First-principles data

Crystal, Symmetry, Functional, Computed band gap [eV]
GaSiP, Cm, HSE06, 0.38
LaCo₄Si₃P₉, R3, HSE06, 0.06